{"formula": "monoclinic ZnMg3Cd4S2Te6", "sg": "Cm", "case": "+1.5% [010]/[100] shear strain", "xc": "PBEsol", "harmonic average of the effective mass of holes over crystal directions [m₀]": 0.293, "E(ε) − E(0) [meV atom⁻¹]": 0.254, "shear stress σ_s [GPa]": 0.180}